Simulation summary

r2SCAN+rVV10 shifted to the HSE06 gap run on Ba2MgAs2 (Ibam) finished: refractive index at 589 nm (along a) = 3.26, refractive index at 589 nm (along b) = 3.38, refractive index at 589 nm (along c) = 3.54
r2SCAN+rVV10 shifted to the HSE06 gap run on C16H11ClN2O4 (P-1) finished: refractive index at 589 nm (at 6° from a) = 1.55, refractive index at 589 nm (at 49° from b) = 2.01, refractive index at 589 nm (at 32° from c) = 2.28
r2SCAN+rVV10 shifted to the HSE06 gap run on Rb2K2OAt2 (I4/mmm) finished: refractive index at 589 nm (across c) = 1.85, refractive index at 589 nm (along c) = 1.92
r2SCAN+U shifted to the HSE06 gap run on Sr3LaMn2Ti2O12 (P1) finished: refractive index at 589 nm (at 37° from c) = 2.39, refractive index at 589 nm (at 49° from a) = 2.48, refractive index at 589 nm (at 44° from b) = 3.08